| formula | system | functional | remark | result |
|---|---|---|---|---|
| the rock-salt TaC(001) / hcp Ru(0001) junction | listed from the bottom up, matched at 3:5 surface cells, strained by up to 2.5%, each crystal's close-packed rows turned from the last one's by 14° | r²SCAN | an idealized interface | net Q_Bader/A of the bottom TaC 0.9 e/nm²; top Ru net Bader charge per unit interface area -0.9 e/nm² |
| the rock-salt TaC(001) / fcc Cu(111) junction | listed from the bottom up, matched at 5:9 surface cells, strained by up to 1%, each crystal's close-packed rows turned from the last one's by 16° | r²SCAN | an idealized interface | net Q_Bader/A of the bottom TaC 0.4 e/nm²; top Cu net Bader charge per unit interface area -0.4 e/nm² |